Computed values

We ran r2SCAN+D3(BJ) on CaGeO6Se (11-20) (P312, no. 149) (7.3-Å-thick slab) and found that its conduction band minimum below the vacuum level is 4.77 eV.
When La4OPdSSe (P-1, no. 2) is calculated with PBEsol, the V/N is 23.7 Å^3/atom.
When manganese on the cadmium site in CdCN2 (cadmium cyanamide) (R-3m, no. 166) (25% Mn doping) is calculated with mBJ, the total spin moment per cell is 5 μ_B and the largest local spin magnetic moment μ_spin is 4.498 μ_B.
When BaCa4Sr8 (100) (I4/m, no. 87) (14.8-Å-thick slab) is calculated with r2SCAN+SOC (remark: doubtful: it includes the strain energy of another functional's geometry), the surface formation energy is 0.46 J m-2.
When a sheet of Cu2CrS4 is calculated with r2SCAN+rVV10, the calculated largest Eg near the Fermi energy is 0.463 eV and the calculated HOMO-LUMO energy gap ΔEHL is 0.463 eV.
We ran HSE06 on Au2GaLaZn (I-4m2, no. 119) (remark: doubtful: it includes the strain energy of another functional's geometry) and found that its formation energy from the elements is -0.65 eV atom⁻¹.
When selenium on the antimony site (next to 1 Al and 3 In) in AlAsInSb (Pm, no. 6) (substituted fraction x = 1/6) is calculated with LDA (remark: doubtful), the substitution energy E_sub is -0.46 eV.
When In2ScY2 (100) (P4/mbm, no. 127) (11.7-Å-thick slab) is calculated with HSE06, the calculated bandgap energy is 0.00 eV.
When RuV3 (110) (Fm-3m, no. 225) (10.4-Å-thick slab) is calculated with HSE06 (remark: doubtful: it includes the strain energy of another functional's geometry), the surface formation energy is 3.13 J m-2.
When a neutral nickel vacancy in La2NiY (Pnma, no. 62) (simulation box of 32 atoms) is calculated with PBEsol, the average nearest-neighbor outward relaxation at the defect site is -0.005 angstrom and the largest displacement of a host atom is 0.134 angstrom.
We ran rev-vdW-DF2 on chlorine on the sulfur site (next to 3 Hf) in HfS2Se2Ta (P3m1, no. 156) (substituted fraction x = 1/8) and found that its density of electronic states g(E) within roughly 0.4 eV on either side of the Fermi level is 0.418 states/eV per atom.
When iodine on the tellurium site (site 2 of 3) in CdHg3Te4 (Pmn2_1, no. 31) (substituted fraction x = 1/16) is calculated with r2SCAN, the calculated HOMO-LUMO energy gap ΔEHL is 0.000 eV.